Computed values

Sc4AsSe4 [I4/m], (001) surface, 10.8 Å film
functional: MACE-MPA-0 (machine-learned potential)
surface energy: 0.38 J/m²

MnP-type palladium monogermanide(110) slab [Pnma], thickness t = 4.5 Å
functional: DFT (r2SCAN)
surface energy: 1.22 J/m²